Computed values

ordered MoS1.5Te0.5 (P3m1) was studied in GW (G0W0@LDA), where its computed smallest direct gap equals 1.354 eV.